First-principles data

At the HSE06 ΔSCF on r2SCAN+rVV10 geometries level, a Si atom (in C6H18N3Si; bonded to 3 N, and to O of the surface) of reacted SiH(NMe2)3 (split into C6H18N3Si (on O) and H (on Ga)) on amorphous InGaZnO4 with 6.9 OH per nm² (coverage 0.86 per nm²) (remark: not checked against measurements; one small patch, and a learned potential made the glass; the surface is metastable, as it has a lower form; other products may be lower) shows a core-level Si 2p3/2 binding-energy shift (relative to Si bonded to H and 3 N in gaseous SiH(NMe2)3) of 0.28 eV.